ordered GeS0.5Se0.5 [P3m1] by r²SCAN-L => density of states within about 0.4 eV of the Fermi level 0.043 states/eV per atom
MoW2Mn6Si3 [C2/m] by HSEsol => density of states within about 0.4 eV of the Fermi level 0.150 states/eV per atom, shear modulus (Hill average) 188.7 GPa, Young's modulus (Hill average) 471.1 GPa, energy of mixing from WMn2Si and MoMn2Si in the P4/mmm structure 0.593 meV/atom, Poisson's ratio (Hill average) 0.248, longitudinal speed of sound in a polycrystal 7.319 km/s
δ-Ni2Al3, As_Al defect (11-fold site), substitution level 1/18 by SCAN => density of states within about 0.4 eV of the Fermi level 0.260 states/eV per atom
CoRuVSi3 [R3m], neutral v_Ru defect, 24-site supercell by DFT (LDA) => density of states within about 0.4 eV of the Fermi level 0.558 states/eV per atom
Sn2Cu3Ni3 [Pmmm], Co_Cu defect (next to 2 Cu, 6 Ni and 4 Sn), substitution level 1/12 by DFT (r2SCAN) => density of states within about 0.4 eV of the Fermi level 0.499 states/eV per atom, spin polarisation near the Fermi level -3.78 %
WMo3P6As2 [Cm], Sn substituting for P (site 2 of 6), 1 in 18 by DFT (r2SCAN) => density of states within about 0.4 eV of the Fermi level 0.221 states/eV per atom
Hf3TiSe5Te3 [P3m1], Sb substituting for Se (site 5 of 5), 20% Sb by HSEsol => density of states within about 0.4 eV of the Fermi level 0.211 states/eV per atom
Yb4Os7Ge6 [Im-3m] by DFT (r2SCAN) (remark: doubtful) => density of states within about 0.4 eV of the Fermi level 1.666 states/eV per atom
TaTi3C2 [R-3m], neutral V_C defect (next to 2 Ta and 4 Ti), 24-site supercell by hybrid DFT (HSE06) => density of states within about 0.4 eV of the Fermi level 0.514 states/eV per atom
Sb2AsSe2 [C2/m] by vdW-DF2 => density of states within about 0.4 eV of the Fermi level 0.076 states/eV per atom
Co2CaSiGe [I4mm], In_Ge defect, 11.1% In doping by hybrid DFT (HSE06) => density of states within about 0.4 eV of the Fermi level 0.243 states/eV per atom
NbPd14Au [P4/mmm] by r²SCAN+SOC => density of states within about 0.4 eV of the Fermi level 1.017 states/eV per atom
ZrY5Sb6 [C2/m], neutral V_Y defect (site 1 of 3), 36-site supercell by DFT-PBEsol => density of states within about 0.4 eV of the Fermi level 0.264 states/eV per atom
Hf2C [P-3m1] by DFT-PBEsol => density of states within about 0.4 eV of the Fermi level 0.705 states/eV per atom, shear modulus (Hill average) 69.27 GPa, Young's modulus (Hill average) 178.7 GPa, elastic constant C11 323.6 GPa, elastic constant C12 53.16 GPa, elastic constant C13 63.18 GPa
rhombohedral perovskite NiLaO3, Fe_Ni defect, substitution level 1/8 by DFT-PBEsol => density of states within about 0.4 eV of the Fermi level 0.367 states/eV per atom, spin polarisation near the Fermi level -25.90 %, net spin moment of the cell 5.745 μB, largest spin moment on one atom 2.635 μB
AuCu2Zn [I4/mmm] by r²SCAN+D3(BJ)-ATM => density of states within about 0.4 eV of the Fermi level 0.281 states/eV per atom
Ni3RuLa2Si4 [P-4m2], Pd_Ru defect, substitution level 1/4 by DFT (r2SCAN) => density of states within about 0.4 eV of the Fermi level 0.491 states/eV per atom
SnScY [P4/nmm], neutral Sc_Sn defect, 24-site supercell by DFT-PBEsol => density of states within about 0.4 eV of the Fermi level 1.125 states/eV per atom
Hf3Si [Pm-3n], Ge_Si defect, 12.5% Ge doping by MS1 => density of states within about 0.4 eV of the Fermi level 1.040 states/eV per atom
BiTi2Hf2Sb [I4mm], In_Sb defect, substitution level 1/5 by HISS => density of states within about 0.4 eV of the Fermi level 0.450 states/eV per atom
ZnNiRhTa [I-4m2], W_Ta defect, substitution level 1/8 by r²SCAN+SOC (remark: doubtful: the average over energy may be far from the value at the Fermi level itself, and can even change the other way) => density of states within about 0.4 eV of the Fermi level 0.543 states/eV per atom
BiInMg2 [P4/mmm], P_Bi defect, substitution level 1/8 by DFT (r2SCAN) => density of states within about 0.4 eV of the Fermi level 0.352 states/eV per atom
delta-SnAu [P6_3/mmc] by r²SCAN+SOC => density of states within about 0.4 eV of the Fermi level 0.320 states/eV per atom
AgAuMg2Ba [I4mm], Sr_Ba defect, substitution level 1/5 by hybrid DFT (HSE06) => density of states within about 0.4 eV of the Fermi level 0.453 states/eV per atom
Ti2LaSrO6 [Pmn2_1], C_O defect (site 3 of 4), substitution level 1/24 by DFT (r2SCAN) => density of states within about 0.4 eV of the Fermi level 0.214 states/eV per atom
CaRhSiN [P4/nmm], neutral N-on-Si antisite, 32-atom cell by DFT-PBEsol => density of states within about 0.4 eV of the Fermi level 0.188 states/eV per atom
A15 V3Ir [Pm-3n] by MS1 => density of states within about 0.4 eV of the Fermi level 0.668 states/eV per atom
InCuNi4 [F-43m], neutral V_In defect, 24-site supercell by hybrid DFT (HSE06) (remark: not the ground state; doubtful) => density of states within about 0.4 eV of the Fermi level 0.632 states/eV per atom
TaZr2Hf3N6 [P3m1] by HSE12 => density of states within about 0.4 eV of the Fermi level 0.200 states/eV per atom
palladium, As_Pd defect, substitution level 1/27 by rMS-RPBEl => density of states within about 0.4 eV of the Fermi level 1.482 states/eV per atom
La6Ge2AsTe3 [P-1], neutral V_Te defect (site 2 of 2), 36-site supercell by DFT (r2SCAN) => density of states within about 0.4 eV of the Fermi level 0.369 states/eV per atom
CaMgZn2Al2 [P-3m1] by r²SCAN+D3(BJ)-ATM => density of states within about 0.4 eV of the Fermi level 0.346 states/eV per atom